At the Meep, on r²SCAN+U level, Cu3Mo2O9 (Pnma) (gap: own, wavelength: 193, period: 100, width: 30, height: 150) shows a wire-grid polarizer extinction ratio at 193 nm of 31.2 dB and a pass-axis transmittance of the wire grid at 193 nm of 31 %. According to r²SCAN, the (110) surface of Ga2SiO5 (Pnnm) has a surface energy γ of 0.67 J m⁻². According to r²SCAN, a CoOs3(110) slab (No. 221) (spin-restricted) has a work function of 4.86 eV. At the r²SCAN level, a Ti3IrO(131) slab (No. 63) shows a surface energy γ of 2.06 J m⁻².